DFT results

| compound | space group | system | theory | remark | result |
|---|---|---|---|---|---|
| In3AlP2 | Ibam | on the lattice of Na3AlP2 | DFT (r2SCAN) | - | mean distance to the nearest neighbour 2.618 Å; mean distance from the In site to its first shell of neighbours 3.110 Å |
| Ta2GeP | Pc, No. 7 | - | MACE-MPA-0 (machine-learned potential) | - | formation energy -0.45 eV per atom |
| Pt6Si3Ge | C2/m, No. 12 | - | r²SCAN-L | - | density of states within about 0.4 eV of the Fermi level 0.344 states/eV per atom |
| AlB4N5 | Imm2, No. 44 | ε_biax = +2% in the (001) plane | DFT (PBEsol) | - | energy relative to the unstrained cell 10.44 meV/atom; mean in-plane stress, positive in tension 12.45 GPa |
| MgAl2HfO6 | R3, No. 146 | - | r²SCAN+D3(BJ)-ATM | doubtful: it includes the strain energy of another functional's geometry | formation energy -3.36 eV per atom |
| VPt5 | Cmmm, No. 65 | - | DFT (PBEsol) | - | volume 14.6 Å³ per atom |
| Zr4RhIn | P4/mmm, No. 123 | - | DFT (LDA) | - | density of states within about 0.2 eV of the Fermi level 0.779 states/eV per atom |
| CuMn2As2O8 | P-1 | on the lattice of CuZn2As2O8 | r²SCAN+rVV10 | - | theoretical band gap 0.00 eV |
| Sr2BiTaO6 | Fm-3m, No. 225 | - | PBEsol+U | without LO-TO splitting | highest zone-center phonon frequency 843 cm⁻¹ |
| Ti3Pd5 | P4/mmm | +1.5% biaxial strain in the (001) plane | hybrid DFT (HSE06) | - | density of states within about 0.2 eV of the Fermi level 0.411 states/eV per atom; energy relative to the unstrained cell 5.474 meV/atom; mean in-plane stress, positive in tension 3.827 GPa |
| InAl2GaTeSe3 | Cm | - | r²SCAN+D3(BJ) | - | volume 27.7 Å³ per atom |
| IrTeI | P3m1, No. 156 | - | rev-vdW-DF2 | - | shear modulus (Hill average) 20.36 GPa; Young's modulus (Hill average) 51.12 GPa; elastic constant C11 121.8 GPa; elastic constant C12 39.36 GPa; elastic constant C13 22.50 GPa |